DFT results

- aluminum arsenide, As monovacancy (V_As), charge +1, atom: Al with 3 As at 2.46 Å, 2.4 Å from the defect: HSE06 ΔSCF on r2SCAN geometries (remark: such values missed their lab check, which had only other elements) Al 2p core-level shift relative to the perfect crystal 0.50 eV
- amorphous SiO₂ capped with amorphous Al₂O₃, Al atom (bonded to 4 O at 1.76 to 1.91 Å and 1 F at 2.02 Å; bonded to the added F; 2.0 Å into the amorphous Al2O3 from the interface) at an O vacancy with added F (charge +1; 0.3 Å into the amorphous Al2O3 from the interface) in a stack: PBEsol ΔSCF on HSE06 geometries (remark: atoms' shifts narrowly missed their lab check; one small model of the interface; includes a wider rearrangement of the stack; the frozen core made Al's shifts 12% off in test molecules) ΔBE (Al 2p, same atom, with defect minus without) 1.57 eV, ΔEB^initial(Al 2p) vs. the same atom without the defect 1.63 eV, screening part of the defect-induced Al 2p core-level shift (same atom, with vs. without the defect) -0.06 eV